Computed values

B1 barium telluride, (110) face, film 10.0 angstroms in thickness / hybrid DFT (HSE06) / electron affinity 2.22 eV [observed: BaTe (cubic, Fm-3m): electron affinity = 1.43 eV (298 K)]
orthorhombic ordered Si0.5Sn0.5 (Amm2, #38), (010) face, 10.7 Å slab, dangling bonds saturated with H / DFT-PBE / electron affinity 4.00 eV